We ran r²SCAN on CrScMg₂O₆ (C2/m, no. 12) and found that its cell volume per atom is 10.3 Å3/atom. When V₂HfN₂ (Immm, no. 71) is calculated with HSE06, the cell volume per atom is 11.4 Å3/atom. When Sr3As2 (Fdd2) is calculated with r²SCAN (remark: doubtful), the hole eff. mass (directional harmonic avg.) is 1.652 mₑ. We ran TASK on ZnSiSbAs (I2₁2₁2₁, no. 24) and found that its calculated energy gap is 1.19 eV.